Calculated properties

AgGeSiP3 (Cm) by r²SCAN => ΔE_f -0.1 eV atom⁻¹
In2HfO5 (Pnma) by PBE0 => ΔE_f -2.3 eV atom⁻¹
NdCoSi2 (1 1 1) surface (Cmcm), spin-unpolarized by r²SCAN => work function φ 4.0 eV
ordered BeCdSi2As3.875P0.125 (1 1 0) surface (P1) by r²SCAN => surface energy 0.7 J/m^2
Ca2Nd2NiMnO8 (Cmme) by r²SCAN => shear modulus 55 GPa, Young's modulus E 148 GPa
Sr2Sc2O5 (2 1 1) surface (Ima2) by r²SCAN+rVV10 => surface energy 1.3 J/m^2
orthorhombic YVO3 by r²SCAN => bulk modulus B_0 199 GPa
chalcopyrite LiInTe2 (I-42d) by r²SCAN => net magnetic moment μ 0.0 μ_B/atom